Within RPBE-D3(0) on r2SCAN+rVV10 geometries, one He atom on free-standing graphene with a trivacancy (remark: r2SCAN+rVV10 missed its lab check on the few such cases measured; assumes that the spin changes freely; partly strain, at r2SCAN+rVV10's lattice constant) is found to have a through-plane migration barrier (physisorbed state → TS) of 1.66 eV.